With r2SCAN+D4, we obtain for hexagonal LuO3H3 (space group P6_3) an E_f of -2.08 eV/atom.